Computed values

With r²SCAN+SOC, we obtain for ordered LuAl$_{0.75}$Ga$_{0.25}$C (Cm) (remark: doubtful: it includes the strain energy of another functional's geometry) an energy of mixing from LuAlC and LuGaC in the Cmcm structure of -1.412 meV/atom.